At the r²SCAN level, HfZr2As3 (Immm) shows a ρλ product along the least favorable axis of 14.7 ×10⁻¹⁶ Ω m².
At the r²SCAN level, Ca2Ni3IrSi4 (P-4m2, tetragonal) shows a ρλ product along the least favorable axis of 50.6 ×10⁻¹⁶ Ω m².